optB88-vdW gives fluorite-type NiSi2 a density of electronic states g(E) within roughly 0.4 eV on either side of the Fermi level of 0.276 states/eV per atom.
DFT-PBEsol predicts that a neutral Li interstitial defect in tetragonal ordered Hf0.5Zr0.5O2 (P-4m2) (24-atom cell) has a maximum host-atom displacement Δr_max of 0.252 Å.
PET-OMat-S (machine-learned potential) gives a substitutional As impurity at the Te site in rhombohedral CdPbSeTe (R3m) (under +3% of biaxial strain in the (0001) plane (on the ordered crystal's own axes), 1 in 7) a ΔE_sub of 1.15 eV.
DFT-r2SCAN predicts that the (100) surface of Pd2PtCo3O6 (C2/m) (9.8 Å film) (remark: doubtful: it includes the strain energy of another functional's geometry) has a surface energy of 1.99 J m-2.
DFT-PBEsol predicts that chalcopyrite InGaP2 (I-42d) has a length of lattice vector a of 5.671 Å and a lattice parameter c of 11.22 Å.
AM05 gives the (110) surface of NiAgCu2Al2 (P4mm) (6.4 Å film) (remark: doubtful) a density of electronic states g(E) within roughly 0.2 eV on either side of the Fermi level of 0.380 states/eV per atom.
rev-vdW-DF2 predicts that an ultrathin sheet of ordered Ta1.5Nb0.5CS2 has a density of electronic states g(E) within roughly 0.4 eV on either side of the Fermi level of 0.274 states/eV per atom.
DFT-PBEsol predicts that the (010) surface plane of monoclinic KO3Cl (5.6 Å film) has a CBM depth below vacuum of 1.35 eV.